Calculated properties

r2SCAN+U gives FeZrSbO6 in P42nm a ΔH_f of -2.37 eV atom⁻¹. r2SCAN meta-GGA gives Mn5As4 in Cmc21 a magnetic moment of 0.41 μB/atom. r2SCAN meta-GGA predicts that the (20-21) surface of C14 WBe2 in P63/mmc has a surface energy of 3.49 J/m2. G0W0@r2SCAN predicts that Li3TaO4 in P2/c has a calculated difference between the direct and fundamental G0W0 band gaps without excitonic effects of 0.06 eV.